Calculated properties

V4Mn5Ru [P4/mmm, tetragonal]; r²SCAN; nearest-neighbour V–Mn distance: 2.58 Å; nearest-neighbour Mn–Ru distance: 2.60 Å
Sr5Rh2 [C2/c, monoclinic]; r²SCAN; nearest-neighbour Sr–Rh distance: 2.99 Å
Sr2In6Sn [P-3m1]; r²SCAN; NN In–In separation: 3.02 Å; nearest-neighbour In–Sn distance: 3.05 Å; nearest-neighbour Sr–In distance: 3.61 Å
PrZn5 [P6/mmm, hexagonal]; r²SCAN; NN Zn–Zn separation: 2.60 Å; nearest-neighbour Pr–Zn distance: 3.10 Å
BaPd4Ag8 [I4/mmm, tetragonal]; r²SCAN; nearest-neighbour Pd–Ag distance: 2.73 Å; NN Ag–Ag separation: 2.80 Å; nearest-neighbour Ba–Ag distance: 3.31 Å
ordered SnTe0.75Se0.25 [P2/c, monoclinic]; r2SCAN+rVV10; nearest-neighbour Sn–Se distance: 3.02 Å; nearest-neighbour Sn–Te distance: 3.11 Å
Ba2InAsSe5 [Cmc2_1, orthorhombic]; r2SCAN+rVV10; nearest-neighbour As–Se distance: 2.40 Å; nearest-neighbour In–Se distance: 2.56 Å; nearest-neighbour Ba–Se distance: 3.23 Å
Sc5Ir4Cu [P4/mmm, tetragonal]; r²SCAN; nearest-neighbour Sc–Ir distance: 2.77 Å; nearest-neighbour Sc–Cu distance: 2.82 Å
CaRh2GaGe [I4mm, tetragonal]; r²SCAN; nearest-neighbour Rh–Ge distance: 2.42 Å; nearest-neighbour Rh–Ga distance: 2.46 Å; nearest-neighbour Ca–Ga distance: 3.24 Å
KSbSeS [C2, monoclinic]; r2SCAN+rVV10; nearest-neighbour Sb–S distance: 2.44 Å; nearest-neighbour Sb–Se distance: 2.58 Å; nearest-neighbour K–Se distance: 3.20 Å; nearest-neighbour K–S distance: 3.21 Å
Sr2Cu4BiAs3 [P-4m2, tetragonal]; r²SCAN; nearest-neighbour Cu–As distance: 2.38 Å; nearest-neighbour Cu–Bi distance: 2.68 Å; nearest-neighbour Sr–Cu distance: 3.24 Å
NaCO2Br [C2/m, monoclinic]; r²SCAN; nearest-neighbour C–O distance: 1.16 Å; nearest-neighbour Na–O distance: 2.51 Å; nearest-neighbour Na–Br distance: 2.89 Å
Y10PtIn3 [P6_3/mmc, hexagonal]; r²SCAN; nearest-neighbour Y–Pt distance: 2.82 Å; nearest-neighbour Y–In distance: 3.18 Å
SrTiOsO6 [C2, monoclinic]; r²SCAN; nearest-neighbour Os–O distance: 1.83 Å; nearest-neighbour Ti–O distance: 1.85 Å; nearest-neighbour Sr–O distance: 2.49 Å
V2RuIr [P21/m]; r²SCAN; nearest-neighbour V–Ru distance: 2.48 Å; nearest-neighbour V–Ir distance: 2.58 Å
Sc4Ru2GaSn [R-3m, rhombohedral]; r²SCAN; nearest-neighbour Sc–Ga distance: 2.79 Å; nearest-neighbour Sc–Ru distance: 2.80 Å; nearest-neighbour Sc–Sn distance: 2.90 Å